Within GGA-PBEsol, Ge5S2Te3 (Cm) is found to have an average volume per atom of 23.5 Å3/atom. Nb6GePt (Pm-3) was studied in LAK, where its average volume per atom equals 17.8 Å3/atom.